Calculated properties

- CoRhW₂ [P4/mmm]: SevenNet-l3i5 (machine-learned potential) G_Hill 76.06 GPa, VRH-averaged elastic modulus E 211.9 GPa, elastic constant C11 455.6 GPa, elastic constant C12 222.0 GPa, elastic constant C13 276.3 GPa, elastic constant C33 530.2 GPa
- Ba2CuAgSb2 [P-6m2], 1 + 1 superlattice: DFT-r2SCAN G_Hill 29.87 GPa, VRH-averaged elastic modulus E 73.75 GPa, ν_H 0.234, v_L (polycrystal) 3.719 km s⁻¹, S-wave velocity of the polycrystalline material 2.191 km s⁻¹, elastic Debye temperature θ_D 230.9 K
- BiInTe₂ [R-3m]: N12 G_Hill 19.96 GPa, VRH-averaged elastic modulus E 48.91 GPa, elastic constant C11 61.33 GPa, elastic constant C12 14.31 GPa, elastic constant C13 20.65 GPa, elastic constant C33 37.49 GPa
- BaSrAu2As2 [P-3m1], 1 + 1 superlattice: DFT-PBEsol G_Hill 36.14 GPa, VRH-averaged elastic modulus E 90.74 GPa, highest Γ-point phonon frequency of the simulation cell 163.4 1/cm, ν_H 0.255, v_L (polycrystal) 3.631 km s⁻¹, S-wave velocity of the polycrystalline material 2.081 km s⁻¹
- FeAuGa2 [Pmma]: PET-OMat-S (machine-learned potential) G_Hill 34.01 GPa, VRH-averaged elastic modulus E 92.48 GPa, highest Γ-point phonon frequency of the simulation cell 242.0 1/cm, ν_H 0.360, v_L (polycrystal) 3.830 km s⁻¹, S-wave velocity of the polycrystalline material 1.793 km s⁻¹
- Bi₂O₈TaV [I-4m2], 1 + 1 superlattice: SevenNet-0 (machine-learned potential) G_Hill 31.65 GPa, VRH-averaged elastic modulus E 87.47 GPa, highest Γ-point phonon frequency of the simulation cell 901.7 1/cm, ν_H 0.382, v_L (polycrystal) 4.887 km s⁻¹, S-wave velocity of the polycrystalline material 2.135 km s⁻¹
- Er₂GaIr₃ [R-3m]: MACE-MPA-0 (machine-learned potential) G_Hill 53.34 GPa, VRH-averaged elastic modulus E 143.8 GPa, elastic constant C11 243.5 GPa, elastic constant C12 110.3 GPa, elastic constant C13 110.6 GPa, elastic constant C33 265.6 GPa
- Co₂FeMnSi₂ [P2₁/c], 2 + 2 superlattice: PET-OMat-S (machine-learned potential) G_Hill 85.25 GPa, VRH-averaged elastic modulus E 219.1 GPa, ν_H 0.285, v_L (polycrystal) 6.451 km s⁻¹, S-wave velocity of the polycrystalline material 3.539 km s⁻¹, elastic Debye temperature θ_D 519.2 K
- GeO₄Sn [P-42₁m], 2 + 2 superlattice: rigid-ion Morse (force field) G_Hill 139.3 GPa, VRH-averaged elastic modulus E 351.1 GPa, ν_H 0.260, v_L (polycrystal) 8.040 km s⁻¹, S-wave velocity of the polycrystalline material 4.577 km s⁻¹, elastic Debye temperature θ_D 688.9 K
- HfTaMn2 [P4/mmm]: PET-OMat-S (machine-learned potential) G_Hill 71.08 GPa, VRH-averaged elastic modulus E 188.8 GPa, elastic constant C11 334.6 GPa, elastic constant C12 109.5 GPa, elastic constant C13 107.5 GPa, elastic constant C33 328.7 GPa
- AgBaBiPdSb [P4/nmm], 1 + 1 superlattice: PET-MAD-S 1.6 (machine-learned potential) G_Hill 24.15 GPa, VRH-averaged elastic modulus E 63.88 GPa, elastic constant C11 91.70 GPa, elastic constant C12 36.00 GPa, elastic constant C13 50.01 GPa, elastic constant C33 84.21 GPa
- AgMoNbRu₄Ti [P4mm], 2 + 2 superlattice: PET-MAD-S 1.6 (machine-learned potential) G_Hill 89.23 GPa, VRH-averaged elastic modulus E 232.8 GPa, ν_H 0.304, v_L (polycrystal) 5.531 km s⁻¹, S-wave velocity of the polycrystalline material 2.934 km s⁻¹, elastic Debye temperature θ_D 395.9 K